First-principles data

TiSi in Pnma, titanium interstitial (Ti<sub>i</sub>), displacing one Si atom from its lattice site by RPBE (remark: it's magnetic in only some functionals) -> μ_Ti of the defect atom (local, > 0 if aligned with the cell moment) 0.00 Bohr magnetons